Relaxed structures from a DFT study of the aqueous cleavage of the Si-H bond of Si(SiH3)3-H (a cluster model of silicon) by HF2⁻; 2 further explicit waters

They can include metastable forms and fragments. Learned potentials proposed many of the starting structures.

The reactants' complex (2 F, 15 H, 2 O and 4 Si atoms, charge -1, singlet), relaxed in B3LYP-D4 in a continuum of water:
23
pbc="F F F"
Si 0.102 0.034 2.085
Si -0.362 1.942 0.799
Si -2.001 1.625 -0.849
Si 1.622 2.67 -0.22
H -0.844 3.012 1.721
F 1.712 -3.402 -0.449
F -0.158 -3.991 0.727
O 0.761 -1.326 -1.831
O -1.644 -1.986 -0.464
H 0.901 0.446 3.273
H -1.141 -0.621 2.566
H 0.901 -0.944 1.308
H -3.23 1.012 -0.282
H -2.365 2.947 -1.429
H -1.493 0.763 -1.945
H 2.676 2.951 0.791
H 1.397 3.902 -1.023
H 2.122 1.604 -1.131
H 0.769 -3.717 0.163
H 1.204 -2.058 -1.336
H 1.197 -0.516 -1.526
H -0.893 -1.627 -0.982
H -1.233 -2.722 0.034

The products' complex (2 F, 15 H, 2 O and 4 Si atoms, charge -1, singlet), relaxed in B3LYP-D4 in a continuum of water:
23
pbc="F F F"
Si 0.82 -1.536 1.187
Si -0.287 0.507 0.886
Si 0.84 2.239 -0.221
Si -2.63 0.504 0.787
H 3.032 1.001 2.205
F -0.487 -0.211 -1.019
F -0.123 1.109 2.504
O 1.384 -0.687 -2.877
O -1.853 -2.342 -1.903
H 1.982 -1.657 0.264
H 1.334 -1.729 2.574
H -0.09 -2.679 0.896
H 2.027 1.723 -0.959
H -0.047 2.891 -1.226
H 1.323 3.309 0.699
H -3.155 -0.873 0.558
H -3.273 1.016 2.031
H -3.118 1.348 -0.34
H 3.387 0.763 1.575
H 0.719 -0.495 -2.176
H 2.158 -0.164 -2.622
H -1.366 -1.561 -1.55
H -2.576 -2.476 -1.273

An intermediate (2 F, 15 H, 2 O and 4 Si atoms, charge -1, singlet), relaxed in B3LYP-D4 in a continuum of water:
23
pbc="F F F"
Si 2.507 0.438 2.072
Si 0.335 -0.528 1.372
Si -0.479 1.625 0.936
Si 1.386 -1.666 -0.384
H 0.182 -1.158 2.715
F -4.447 0.495 -1.159
F -1.347 -1.322 0.947
O -2.449 -0.851 -1.379
O -0.598 0.547 -2.842
H 2.435 1.132 3.403
H 3.613 -0.564 2.259
H 3.122 1.469 1.168
H -0.178 2.561 2.057
H -1.938 1.742 0.654
H 0.233 2.164 -0.262
H 2.221 -0.709 -1.167
H 2.322 -2.695 0.155
H 0.497 -2.366 -1.356
H -2.042 -1.043 -0.493
H -1.759 -0.361 -1.891
H -3.598 -0.06 -1.243
H -0.087 1.175 -2.307
H 0.07 -0.023 -3.254
